First-principles data

crystal	method	remark	volumetric mass density of the gate dielectric [g/cm³]	optical dielectric constant of the insulator
SiGe with an amorphous HfO2 overlayer	DFT-r2SCAN	a learned potential made the glass; this method failed its lab check	8.912	4.128